First-principles data

We ran r²SCAN+SOC on tetragonal V$_{8}$W(101) surface (space group I4/mmm, No. 139) (11.3 Å thin film) and found that its workfunction is 3.88 eV.

When Rh2O3(II)-type gallium oxide(100) surface (3.7 Å thin film) is calculated with r²SCAN+D3(BJ), the valence band maximum below the vacuum level is 6.84 eV.

We ran vdW-DF3-opt2 on the $\mathrm{Pb_{Mo}}$ defect in monoclinic W$_{3}$Mo (space group C2/m, No. 12) (1 of 8 replaced) and found that its electronic DOS in a window of about ±0.4 eV centered on the Fermi energy is 0.509 states/eV per atom.

We ran DFT (LDA) on hexagonal Sc$_{3}$Ru$_{2}$IrAl$_{3}$(10-10) surface (space group P-62m, No. 189) (11.7 Å thin film) (remark: doubtful: it includes the strain energy of another functional's geometry) and found that its specific surface energy is 1.79 J/m².

When the neutral $\mathrm{V_{Mg}}$ defect in cubic MgRh$_{2}$Si (space group Fm-3m, No. 225) (relative to the pure elements, supercell of 32 atoms) is calculated with OFR2, the energy of formation is 0.64 eV.

When a neutral Ga interstitial in Ga3Al3P4Sb2 (space group Cm) (36-atom cell) is calculated with MGGAC, the calculated maximum gap around the Fermi energy is 1.285 eV and the calculated E$_{LUMO}$ − E$_{HOMO}$ is 0.000 eV.

We ran DFT (LDA) on the neutral $\mathrm{Hf_{V}}$ defect in tetragonal Hf$_{2}$VPtN (space group P4/mmm, No. 123) (30-atom supercell) and found that its electronic DOS in a window of about ±0.4 eV centered on the Fermi energy is 0.695 states/eV per atom, its total magnetic moment per cell is 0.071 Bohr magnetons and its maximum local spin moment is 0.778 Bohr magnetons.

We ran SG4 on rhombohedral La$_{2}$IrAg (space group R-3m, No. 166) and found that its average electron speed at the Fermi level is 4.017 10⁵ m/s.

When the $\mathrm{Pb_{Pt}}$ defect (site 2 of 3) in trigonal PtNiAl$_{3}$ (space group P3m1, No. 156) (1 of 12 replaced) is calculated with MS2, the electronic DOS in a window of about ±0.4 eV centered on the Fermi energy is 0.228 states/eV per atom.

We ran optB88-vdW on the $\mathrm{I_{Te}}$ defect in tetragonal ScPd$_{5}$Te (space group P4/mmm, No. 123) (1 of 4 replaced) (remark: doubtful: it includes the strain energy of another functional's geometry) and found that its substitution energy E$_{sub}$ is 0.82 eV.

We ran HISS on monoclinic CaAuInGa(100) surface (space group C2/m, No. 12) (10.4 Å thin film) and found that its calculated E$_{gap}$ is 0.00 eV.

When tetragonal ScGeSe (space group P4/nmm, No. 129) is calculated with DFT-PBEsol, the formation energy from the elements is -1.14 eV/atom.